Computed values

At the DD-RSH-CAM+SOC level, Zn₂Sb₂O₇ [C2/c, monoclinic] shows a computed smallest direct gap of 5.430 eV. At the HSE06 level, fergusonite lutetium tantalate [C2/c, monoclinic] (-1% uniaxial strain along [001]) shows a computed smallest direct gap of 5.890 eV. According to SCAN+rVV10, BaS₂O₆ [R3, rhombohedral] has a computed smallest direct gap of 6.259 eV. At the r2SCAN+D3(BJ)-ATM level, Li₅TaO₅ [C2/m, monoclinic] shows a computed smallest direct gap of 4.412 eV.